Computed values

the gas-phase dissociation ZnEt(iBu) → ZnEt + iBu was studied in r2SCAN-D4//ωB97X-D3(BJ) (remark: not checked against measurements), where its bond dissociation energy at 0 K equals 2.69 eV. Within DFT (r2SCAN), an H atom (neighbours Ga at 1.58 Å (which has 3 O), In at 2.35 Å (4 O); nearest O at 2.51 and 2.53 Å) at an O vacancy holding one H (charge +1; as H on metal; the missing O was bonded to 1 In, 2 Ga and 1 Zn; nearest metals Ga at 1.7 Å, In at 2.5 Å, Ga at 2.6 Å, Zn at 2.7 Å and Ga at 3.4 Å) in low-density a-InGaZnO4 (ρ = 5.53 g/cm³) (remark: such values missed their lab check, which had only other elements; a learned potential made the glass) is found to have a ²H quadrupole coupling constant C_Q of 0.065 MHz and an asymmetry parameter η of the electric field gradient tensor of 0.29. A Ru atom (bonded to 10 C, and to Al of the surface) of intact adsorbed RuCp2 on clean α-Al2O3(0001) slab (at a coverage of 0.73/nm²) was studied in r2SCAN+rVV10, where its shortest Ru-C bond distance equals 2.17 angstrom, its Ru-C bond length (max) equals 2.22 angstrom, its d(Ru–Al_surf) equals 2.88 angstrom and its height above the topmost non-hydrogen atom of the adsorbate-free surface equals 3.3 angstrom. a perovskite (BaTiO3)_8 cell with Ga occupying 1 and Nb occupying 1 of the Ti positions (most stable ordering identified (Cm), optimized at zero stress) was studied in r2SCAN+rVV10 (remark: not checked against measurements), where its effective coordination number of Ti equals 5.3, its Δr_max(Ti) from the ideal site equals 0.18 angstrom, its average Nb bond length equals 1.993 angstrom, its shortest nearest-neighbour bond length at Nb sites equals 1.969 angstrom, its effective coordination number of Nb equals 6 and its Δr_max(Nb) from the ideal site equals 0.05 angstrom. H at an interstitial site in tungstenite (WS2) (P6_3/mmc, No. 194) (2H polytype, at the measured lattice, charge +1, atom: W with 1 H at 1.85 Å and 6 S at 2.39 to 2.44 Å, 1.9 Å from the defect) was studied in HSE06 ΔSCF on r2SCAN geometries (remark: such values missed their lab check, which had only other elements), where its ΔEB(W 4f) relative to the perfect crystal equals 0.86 eV. Within ωB97M(2)//PBE0-D3(BJ), the gas-phase reaction GaH2(OEt) → GaH3 + MeCHO (remark: not checked against measurements; the saddle lies below the separated products) is found to have a one-step activation enthalpy at 298 K of 126.3 kJ mol⁻¹. The reaction Si2Cl6 → Si2Cl5* + Cl* on bare W(110) (1.13 nm² cell) was studied in r2SCAN+rVV10 (remark: this method missed its lab check on barriers; a lower, reacted state exists), where its Ea from the adsorbed state equals 0.16 eV. Within ωB97M-V//r2SCAN+rVV10, the reaction [C5H7O2]* + Ru(tmm)(CO)3 → [C5H7O2]Ru(tmm)(CO)2* + CO (Ru(tmm)(CO)3 = tricarbonyl(trimethylenemethane)ruthenium) at a full inhibitor layer of acetylacetone (enol) (bound by Hacac + OH* → C5H7O2* + H2O; 3.3 per nm²), less one molecule per cell, on amorphous HfO2 surface with an OH density of 6.7 nm⁻² (1.19 nm² supercell) (remark: not checked against measurements; one patch of a glass that a learned potential made) is found to have an E(adsorbed products) − E(separated reactants) of 0.63 eV and an energy of the separated products relative to the separated reactants of 0.78 eV. the gas-phase reaction [Ga(OiPr)]2 → 2 Ga(OiPr) was studied in PBE0-D3(BJ) (remark: not checked against measurements), where its ΔH_diss(298 K) equals 120.2 kJ mol⁻¹ and its reaction entropy at 298 K and 1 bar equals 203 J/(mol K). An ordered monolayer of the silanetriol C10H7F17O3Si (O-H* + R-Si(OH)3 → O-Si(OH)2R* + H2O, R = 1H,1H,2H,2H-perfluorodecyl) on α-quartz SiO2(0001) surface with a geminal silanol density of 9.7 nm⁻² (grafting density 3.25 molecules/nm², 2 per simulation cell) was studied in rev-vdW-DF2 (remark: not checked against measurements; the silanes aren't cross-linked), where its monolayer formation energy per molecule from the uncoated substrate and the vapor (negative values favorable) equals -0.78 eV and its areal reaction energy ΔE/A (uncoated surface and gas as reference, ΔE < 0 favorable) equals -2.5 eV/nm². gaseous Sb(SH) (name: (sulfanyl)antimony) was studied in CCSD(T)//ωB97X-D3(BJ) (remark: not checked against measurements), where its IE_v equals 7.88 eV, its adiabatic ionization energy equals 7.87 eV, its vertical first electron affinity equals 1.34 eV, its adiabatic electron affinity equals 1.42 eV and its vertical detachment energy of the anion equals 1.43 eV. Within r2SCAN ΔSCF on r2SCAN+rVV10 geometries, a surface Si atom (bonded to 3 Si, and to Br of the adsorbate; 0.2 Å below the adsorbate-free surface's top heavy atom) beside reacted TiBr4 (split into Br3Ti (on Si) and Br (on Si)) on adsorbate-free Si(100) with buckled Si-Si dimers in a p(2×2) arrangement (at a coverage of 0.85/nm²) (remark: its lab check passed, but had no case like this; other products may be lower) is found to have a Si 2p3/2 binding energy (referenced to the vacuum level of the adsorbate-free surface, calibrated to one measured line) of 104.80 eV, a Si 2p3/2 BE shift from the substrate signal of 0.56 eV, a Si 2p3/2 initial-state shift vs. the substrate line of 0.47 eV and a screening component of the substrate-referenced silicon 2p3/2 binding-energy shift of 0.09 eV. A C atom (in C6H18HfN3; bonded to 3 H and N; one of 6 alike) of the adsorbed product of the step O-H* + Hf(NMe2)4 → O-Hf(NMe2)3* + HNMe2 on (0001) face of wurtzite-structure ZnO after hydroxylation, carrying 5.6 OH bridges per nm² (at a coverage of 0.92/nm²) was studied in r2SCAN+rVV10 (remark: the slab has an unscreened polarization field; the product may have lower forms), where its shortest C-H bond distance equals 1.09 angstrom, its C-H bond length (max) equals 1.10 angstrom, its C–N bond length equals 1.45 angstrom and its height above the topmost non-hydrogen atom of the adsorbate-free surface equals 4.1 angstrom. Au3Zn (R2) (r²SCAN geometry, cell setting with c < b < a) was studied in LAK + Boltzmann transport with a constant mean free path (remark: the same calculation in r2SCAN missed its lab check), where its apparent carrier density 1/(e·abs(⟨RH⟩)) at 295 K equals 3.51 ×10²² cm⁻³ and its Hall mobility μH at 295 K per nanometer of mean free path equals 1.07 cm²/(V s). Re3N (P-6m2, No. 187) was studied in r2SCAN + Boltzmann transport (remark: this method missed its lab check), where its ρph along the a axis at 673 K equals 41.9 uOhm cm, its electrical resistivity due to phonon scattering at 673 K, current along c equals 27.5 uOhm cm and its ρph,avg at 673 K (average over directions) equals 35.7 uOhm cm. MgCo6Ge6 (P6/mmm) (r2SCAN structure) was studied in hybrid DFT (HSE06), where its Fermi velocity averaged over the Fermi surface equals 7.19 ×10⁵ m/s.